First-principles data

ordered Ba0.5Sr0.5O (space group R-3m)
functional: LDA
lowest optical phonon frequency at Γ (imaginary shown as negative): 82.86 cm⁻¹
average electronic part of the relative permittivity: 4.207

Nd2 O4 Zn1 (space group I4/mmm)
functional: SevenNet-0 (machine-learned potential)
lowest optical phonon frequency at Γ (imaginary shown as negative): 88.95 cm⁻¹

ordered Cd0.5Hg0.5S (space group R3m)
functional: PET-OMat-S (machine-learned potential)
lowest optical phonon frequency at Γ (imaginary shown as negative): 32.70 cm⁻¹

Ga3AlAs4 (space group Pmm2), +2% biaxial strain in the (100) plane, other dimensions held
functional: GFN1-xTB (tight binding)
lowest optical phonon frequency at Γ (imaginary shown as negative): 58.49 cm⁻¹

Co6 Mo1 Nb1 (space group P4/mmm)
functional: PET-OMat-S (machine-learned potential)
lowest optical phonon frequency at Γ (imaginary shown as negative): 145.8 cm⁻¹

CuPt-ordered GaP0.5As0.5, +1.5% uniaxial strain along [11-20], other dimensions held
functional: GFN1-xTB (tight binding)
lowest optical phonon frequency at Γ (imaginary shown as negative): 59.24 cm⁻¹

Bi2 Fe1 La1 O6 (space group R3)
functional: PET-OMat-S (machine-learned potential)
lowest optical phonon frequency at Γ (imaginary shown as negative): 75.46 cm⁻¹

löllingite-type RuAs2, -0.75% uniaxial strain along [010]
functional: SevenNet-l3i5 (machine-learned potential)
lowest optical phonon frequency at Γ (imaginary shown as negative): 83.29 cm⁻¹